Computed values

At the transition-state theory on rev-vdW-DF2//r2SCAN+rVV10 level, the reaction O-H* + MoCl5 → O-MoCl4* + HCl at a full inhibitor layer of acetylacetone (enol) (bound by Hacac + OH* → C5H7O2* + H2O; 3.3 per nm²) on amorphous HfO2 surface bearing 6.7 OH groups per nm² (A = 1.19 nm², P = 10 Pa) (remark: not checked against measurements; a product has no bond to the surface, and might desorb; a surface atom is drawn up, over an unknown barrier; an electron may have moved between the precursor and the surface; from a constrained structure, not a true saddle; one patch of a glass that a learned potential made; the adsorbed precursor is ionized, so this holds only at about one per cell; with estimated vibrations) shows a lg(r_net / s⁻¹) per site, competing pathways excluded, T = 250 °C of -4.7, a lg(r_net / s⁻¹) per site, competing pathways excluded, T = 400 °C of -4.1 and a lg(r_net / s⁻¹) per site, competing pathways excluded, T = 550 °C of -3.7.

At the r2SCAN+rVV10 level, the reaction HfCp2Me2 → Hf(C5H5)Me2* + C5H5* (HfCp2Me2 = bis(cyclopentadienyl)dimethylhafnium) at a full inhibitor layer of acetic acid (bound by AcOH → C2H3O2* + ½ H2; 7.6 per nm²), less one molecule per cell, on clean ruthenium (0001) surface (A = 1.57 nm² per cell) (remark: not checked against measurements; a surface atom is drawn up, over an unknown barrier; from a constrained structure, not a true saddle) shows a saddle-point energy relative to the isolated reactants of 5.87 eV and a ΔE‡ (from the adsorbed state) of 6.37 eV.

According to HSE06-D3(BJ)//r2SCAN+rVV10, the reaction Si-H* + Si3H8 → Si-SiH3* + SiH3(SiH3) on (110)-oriented silicon terminated with one hydrogen per topmost surface atom (A = 1.25 nm² per cell) (remark: not checked against measurements) has a ΔE, separated reactants → adsorbed products of -0.52 eV, a reaction energy to the fully separated products, referenced to the separated reactants of -0.24 eV and a gaseous product desorption energy of 0.28 eV.

According to HSE06-D3(BJ)//r2SCAN+rVV10, the reaction O-H* + Ru(EtCp)2 → O-Ru(EtCp)* + EtCpH (Ru(EtCp)2 = bis(ethylcyclopentadienyl)ruthenium) at a full inhibitor layer of (dimethylamino)trimethylsilane (bound by SiMe3(NMe2) + H* → SiC3H9* + C2H7N; 2.5 per nm²) on a-Si2N2O with mixed termination (1.7 NH2 + 3.4 OH + 3.4 NH per nm²) (A = 1.18 nm² per cell) (remark: not checked against measurements; from a constrained structure, not a true saddle; its edge-sharing tetrahedra may be unusually reactive; one patch of a glass that a learned potential made; the slab has a lower form) has a saddle-point energy relative to the isolated reactants of 4.42 eV, a ΔE‡ (from the adsorbed state) of 5.12 eV and an E_TS(inhibited) − E_TS(uninhibited), each at its best site of 3.12 eV.